DFT results

Ga3PAsSb in P3m1, neutral Sb antisite on the As site, 24-atom supercell by GGA-PBE => mean density of states in a window of roughly ±0.4 eV centred on EF 0.037 states/eV per atom
L12 Fe3Ge(1 1 1) slab, 10.5 Å slab by r2SCAN meta-GGA => E_vac − EF 4.7 eV